Calculated properties

compound & case & method & remark & result \\
\hline
HCOOH* → COOH* + H* on Mo(321) already carrying 9.0 × 10¹⁴ CO/cm² & 1.11 nm² cell & rev-vdW-DF2 & this method missed its lab check on clean surfaces' barriers; the layer rearranges into a higher form than its reference, and a lower one may exist; the layer has a lower arrangement that the search missed; the search may have missed a lower arrangement of the layer & E_TS − E(separately adsorbed products) 0.92 eV \\
alpha-Al2O3 & Ca substitutional on Al adjacent to a Hf substitutional on Al, in its lowest form at each charge & DFT-r2SCAN & the supercell may bias an open shell's anisotropy; not checked against measurements & minimum eigenvalue of the elastic dipole tensor P(q = -1), electron chemical potential at the VBM (positive for a defect that expands the host) 21.9 eV; middle principal elastic dipole moment at charge -1, Fermi level at VBM (sign convention: positive expands the crystal) 48.0 eV; highest principal component of the elastic dipole tensor, P_max (charge state -1, Fermi level at the valence band maximum, positive for expansion of the host) 48.0 eV \\
diffusion of the interstitial N along the Σ9 (221)[1-10] symmetric tilt grain boundary in CsCl-type RuAl & - & RPBE & not checked against measurements & barrier height for diffusive migration along [1-10] 1.27 eV; barrier height for diffusive migration along [11-4] 1.88 eV; lowest activation energy for migration along the boundary minus that in the bulk -0.37 eV; migration barrier in the easiest direction minus the bulk's, plus the segregation energy -1.02 eV \\
reaction Hf(CH2)(CH3)Cp2* → Hf(CH3)Cp2* + CH2* on Si-terminated HfSi(210) (axes b < c < a) & - & r2SCAN+rVV10//rev-vdW-DF2 & the same calculation in rev-vdW-DF2 missed its lab check & energy barrier for the surface reaction from the adsorbed initial state 0.98 eV \\
SiH3SiHSiH3 adsorbed on Si-terminated IrSi(011) (axes b < a < c) precovered with 4.4 PF3 per nm² & 1.57 nm² cell & rev-vdW-DF2 & an adsorbate has partly split & adsorbate net charge from Bader charge analysis 0.64 e; ΔΦ_ads -0.31 eV; highest-frequency harmonic mode of the adsorbate 2235 cm-1 \\
surface reaction CH3CH(CH3)OH(ad) → CH3C(CH3)OH(ad) + H(ad) on ethylbenzene-modified Ru(0001) (1.3 molecules nm⁻²) & 1.59 nm² cell, PhEt: ethylbenzene & optB88-vdW//rev-vdW-DF2 & the same calculation in rev-vdW-DF2 missed its lab check on clean surfaces' barriers; the clean surface's cell may differ in width & transition-state energy relative to that on the clean surface, both referenced to the gas phase 0.03 eV \\
the reaction TaCl5* → TaCl4* + Cl* on Al-terminated Al3Ta(110) precovered with 4.3 I per nm² & 1.4 nm² cell & harmonic transition-state theory on rev-vdW-DF2 & this method missed its lab check on clean surfaces' barriers; the layer rearranges into a higher form than its reference, and a lower one may exist; an adsorbed state may be short-lived & log10 of the site-normalized backward rate constant in s⁻¹ at unit coverages, 300 °C 7.4 \\
SiH2I2* → SiHI2* + H* on Ru/Si-terminated CsCl-type RuSi(110) with 5.1 I/nm² preadsorbed & 0.97 nm² cell & harmonic transition-state theory on optB88-vdW//rev-vdW-DF2 & the same calculation in rev-vdW-DF2 missed its lab check on clean surfaces' barriers; the layer rearranges into a higher form than its reference, and a lower one may exist & log10 of the site-normalized backward rate constant in s⁻¹ at unit coverages, 300 °C 7.4 \\
amorphous BN with sp² bonding & reaction B-N + H2S → B-SH + H-N of one molecule with one B-N bond, at one 1.48 Å bond picked for a low transition state and for a low product, with the attacked B bonded to 3 N, and the leaving N to 3 B at angles of 102° and 143° to the bond & transition-state theory on r2SCAN+rVV10 & not checked against measurements; the glass is a bond-switching model; the highest of 2 saddles; no tunnelling or back reaction & log10 of the frequency factor in s⁻¹ at 900 °C, zero-point term included 11.5 \\
N-substituted CdTe (F-43m, 6.25% N occupancy on the Te site, 9.0×10²⁰ cm⁻³) & periodic array of neutral dopants, at the undoped r2SCAN+rVV10 lattice, no spin-orbit coupling & TASK on r2SCAN geometries & not checked against measurements & energy shift on doping of the lowest component of the split conduction band minimum -0.400 eV; CB-edge spectral weight in the lowest split level 83 %; energy of the second-lowest split conduction-band-edge level in the doped crystal relative to the undoped edge 1.534 eV; CB-edge spectral weight in the 2nd-lowest split level 13 % \\
amorphous InZnO_x (In/Zn = 2/1) & In atom (neighbours O at 2.11, 2.12, 2.13 and 2.25 Å; H at 1.82 Å; nearest metal Zn at 3.19 Å; 1.82 Å from the defect) at an O vacancy holding one H (charge +1; as H on metal; the missing O was bonded to 4 In; nearest metals In at 1.9 Å, In at 2.4 Å, In at 2.4 Å, In at 2.8 Å and Zn at 3.5 Å) & LAK on r2SCAN geometries & such values missed their lab check, which had only other elements; a learned potential made the glass & indium-115 quadrupolar coupling C_Q -117 MHz; electric field gradient asymmetry parameter 0.73 \\
gaseous XeF & name: xenon monofluoride & G0W0@ωB97X-D3(BJ)//ωB97X-D3(BJ) & not checked against measurements & vertical ionization energy from occupied level 1 (counted from the HOMO, degenerate levels as one) 12.1 eV; vertical ionization energy from occupied level 2 (counted from the HOMO, degenerate levels as one) 12.6 eV; vertical ionization energy from occupied level 3 (counted from the HOMO, degenerate levels as one) 12.9 eV; vertical ionization energy from occupied level 4 (counted from the HOMO, degenerate levels as one) 13.2 eV; vertical ionization energy from occupied level 5 (counted from the HOMO, degenerate levels as one) 14.1 eV; vertical ionization energy from occupied level 6 (counted from the HOMO, degenerate levels as one) 14.8 eV \\